## N on O's site near the interface of amorphous Al2O3 on amorphous In3GaZn2O8, 5.3 Å into the amorphous Al2O3 from interface 1, at a site bonded to 4 Al
HSE06 results
remark: one site in one model; this method missed its lab check
effective U for charge state 0: 0.52 eV

## h-BN, B_{N}-C_{N} pair, at the measured lattice, charge 0, spin 1/2, about C1 symmetry, nucleus: B with 2 N at 1.45 to 1.48 Å and 1 C at 1.61 Å, 3.36 Å from the atom with the most spin
HSE06 results
remark: in a test radical the isotropic part was over 25% off the all-electron value
isotropic ¹¹B hyperfine coupling constant: 31.3 MHz
¹¹B anisotropic hyperfine constant b (A∥ = a + 2b): 3.71 MHz